transition-state theory on ωB97M-V//r2SCAN+rVV10 gives H2 adsorbed on amorphous HfO2 surface with 6.7 OH groups per nm² after tetrakis(dimethylamido)molybdenum reacts with O-H* to form O-Mo(NMe2)3* and release dimethylamine (1.19 nm² cell, gas at 10 Pa) (remark: not checked against measurements; one patch of a glass that a learned potential made; the precursor's own reaction is doubtful) a log10 θ_eq of the intact molecule at 250 °C, neglecting reactions of -7.9.